First-principles data

ordered W0.5Mo0.5SSe (Pm) ((001) in-plane biaxial strain of -3%) was studied in SevenNet-l3i5+D3(BJ) (machine-learned potential), where its frequency of the lowest Γ-point optical mode (negative values denote imaginary frequencies) equals 108.6 cm-1.
Within PBE+D3(BJ), ordered AlSe0.5S0.5 (P-6m2) ((0001) plane strained biaxially by +2.25%, remaining dimensions unchanged) is found to have a frequency of the lowest Γ-point optical mode (negative values denote imaginary frequencies) of 24.96 cm-1 and a mean high-frequency relative permittivity of 6.168.